amorphous HfO2 with 6.7 F per nm², MoCl5 adsorbed on a full inhibitor layer of butanethiol (bound by BuSH + F* → C4H9S* + HF; 4.2 per nm²), 1.19 nm² cell
functional: rev-vdW-DF2//r²SCAN+rVV10
remark: not checked against measurements; one patch of a glass that a learned potential made; the slab has a lower form
molecular ΔE_ads (negative for binding): -0.70 eV

bare TiN(100), MoO2Cl2 adsorbed on a full inhibitor layer of butanoic acid (bound by nPrCOOH → C4H7O2* + ½ H2; 5.6 per nm²), 1.78 nm² cell
functional: r²SCAN+rVV10
remark: not checked against measurements; the adsorbed precursor is ionized, so this holds only at about one per cell
molecular ΔE_ads (negative for binding): -0.79 eV

clean W(110) surface, WOCl4 adsorbed on a full inhibitor layer of butanethiol (bound by BuSH → C4H9S* + ½ H2; 6.1 per nm²), less one molecule per cell,, 1.48 nm² periodic slab model
functional: optB88-vdW//r²SCAN+rVV10
remark: not checked against measurements; it binds more strongly between the inhibitors; the adsorbed precursor is ionized, so this holds only at about one per cell; the reference layer relaxed to a lower form
molecular ΔE_ads (negative for binding): -1.75 eV